- sphene (CaTiSiO$_{5}$) (C2/c, #15), substitutional Pr impurity at the Ca site, at the chemical potential limit most favorable to the defect: r2SCAN with HSE06 band edges (remark: further charges may be stable) defect formation energy at the valence band maximum (q = +1) -4.18 eV
- CuAl0.5B0.5Se2 (I-42d), random alloy: HSE06 theoretical VBM–CBM gap 2.49 eV
- SrPdTeO$_{6}$ (P312, #149), (0001) slab, top layer half a plane of Sr, then 3 O: r2SCAN surface energy γ 0.99 J/m^2
- MgCd4Se5 (I-4), interstitial Se: HSE06 (+/2+) level relative to the valence band maximum 0.12 eV, (+/2+) level's depth below the conduction band minimum 1.82 eV, (0/+) level relative to the valence band maximum 0.34 eV, donor ionization energy (0/+) 1.60 eV
- SrLaInO4 (Pca21), Sr vacancy, in the growth that favours it most: r2SCAN with HSE06 band edges defect formation energy with E$_{F}$ halfway between the VBM and CBM 1.54 eV
- zinc manganese fluoride (ZnMn$_{2}$F$_{6}$) (P4$_{2}$/mnm, #136), (100) slab, top layer 3 F, then ZnMn$_{2}$: r2SCAN+U surface relaxation Δz of the outer F atoms (relative to the slab center, outward positive) 0.03 Å
- 4H-SiC, native C interstitial: HSE06 (2-/-) level relative to the valence band maximum 2.75 eV, (2-/-) level's depth below the conduction band minimum 0.39 eV
- La2SiO4Se (Pbcm), Se vacancy, in the growth that favours it most: r2SCAN with HSE06 band edges (remark: further charges may be stable) defect formation energy at the valence band maximum (q = +2) -2.48 eV, defect formation energy at the valence band maximum (q = +1) -0.59 eV, defect formation energy at the valence band maximum (q = 0) 1.95 eV